DFT results

low-cristobalite SiO₂(101) (single-silanol coverage: 4.9 nm⁻²), band of the O-H stretch of weakly hydrogen-bonded OH bonded to Hf and Si (one mode per cell) at the reacting site after the step O-HfCl3* + iPrOH → O-HfCl2(OiPr)* + HCl (earlier: HfCl4 binds at O-H and loses Cl as HCl), computational cell 1.6 nm² in area by r²SCAN+rVV10 (remark: such values missed their lab check in r2SCAN+rVV10; the product may have lower forms) -> wave number (harmonic) 3591 cm⁻¹, harmonic vibrational frequency upon H-to-D isotopic substitution 2615 cm⁻¹